DFT results

cubic Ba2ScRuO6 in Fm-3m, No. 225 | PBEsol+DMFT (remark: not the ground state) | largest screened d-shell local moment in the paramagnetic phase 2.310 μ_B | max. instantaneous d moment 2.634 μ_B